bismuth antimonide (Bi3Sb5) [R3m, no. 160], -0.75% biaxial strain in the (0001) plane
functional: PBEsol
εzz (z normal to the (0001) plane): 0.826 %